Calculated properties

CuZnSTe (space group R3m), Sb substitutional on Zn, Sb doping level: 25% by WC => density of states within about 0.4 eV of the Fermi energy 0.415 states/eV per atom
Ta6B4AlSi (space group C2/m) by PBE => density of states within about 0.4 eV of the Fermi energy 0.366 states/eV per atom
ZrTi3Si8 (space group Cm) by LAK => density of states within about 0.4 eV of the Fermi energy 0.247 states/eV per atom
Ti3CN2 (space group C2/m), neutral N-on-C antisite, 30 atoms per supercell by r2SCAN => density of states within about 0.4 eV of the Fermi energy 0.345 states/eV per atom
SnSi2Ge3 (space group P3m1) by r2SCAN => density of states within about 0.4 eV of the Fermi energy 0.053 states/eV per atom
CuHf2Sb3 (space group P-4m2) by PBE => density of states within about 0.4 eV of the Fermi energy 0.533 states/eV per atom
Sn3SiGe4 (space group P3m1) by optB88-vdW => density of states within about 0.4 eV of the Fermi energy 0.086 states/eV per atom
BaCaAl8 (space group Cmmm), K substitutional on Ba, 1/4 substitution by PBE => density of states within about 0.4 eV of the Fermi energy 0.285 states/eV per atom
RuAl2B6 (space group R-3m), neutral B vacancy, 36-atom cell by r2SCAN => density of states within about 0.4 eV of the Fermi energy 0.221 states/eV per atom
orthorhombic PtSi (space group Pnma), Ge substitutional on Si, Ge doping level: 6.25% by PBEsol => density of states within about 0.4 eV of the Fermi energy 0.240 states/eV per atom
Fe4CoNi3 (space group Cmmm), neutral Ni vacancy defect (next to 2 Co, 8 Fe and 2 Ni), 32 atoms per supercell by r2SCAN => density of states within about 0.4 eV of the Fermi energy 0.756 states/eV per atom, near-E_F spin polarization -64.26 %, M_tot per cell 60.17 Bohr magnetons, highest spin moment of any atom 2.985 Bohr magnetons
CdGeBi2 (space group P-4m2), Sn substituting for Bi, 25% Sn by WC => density of states within about 0.4 eV of the Fermi energy 0.436 states/eV per atom
Ta3Al5 (space group P4/mmm) by LDA => density of states within about 0.4 eV of the Fermi energy 0.445 states/eV per atom
Sn2SiGe3 (space group P3m1), neutral Sn self-interstitial, 24 atoms per supercell by LDA => density of states within about 0.4 eV of the Fermi energy 0.172 states/eV per atom
B2 IrAl by SCAN (remark: doubtful) => density of states within about 0.4 eV of the Fermi energy 0.222 states/eV per atom
TaWSSe3 (space group Pm), As substitutional on Se (site 5 of 6), As doping level: 16.7% by LDA+SOC => density of states within about 0.4 eV of the Fermi energy 0.398 states/eV per atom